hydroxylated α-cristobalite SiO₂(101) (single silanols, 4.9 OH/nm²), band of the rock of CH3 bonded to In (mixed with the motion of the slab's own bonds; 4 modes per cell) at the reacting site after the step O-H* + InMe3 → O-InMe2* + CH4, in-plane cell area of 1.6 nm²; rev-vdW-DF2 (remark: not checked against measurements; the product may have lower forms; less sure, as it couples to atoms that were held); infrared intensity (per cell, field normal to the surface) 62 km/mol
clean Si(001)-(2×1) surface, band of the bend of SiH bonded to two Cl and Ge (the higher in wavenumber of 2 such; one mode per cell) at the reacting site after the step SiH2Cl2(g) → SiHCl2* + H* (at the two atoms of one dimer (bare Si and bare Ge)), in-plane cell area of 2.4 nm²; DFT-PBEsol (remark: not checked against measurements; the product may have lower forms); infrared intensity (per cell, field normal to the surface) 1.2 km/mol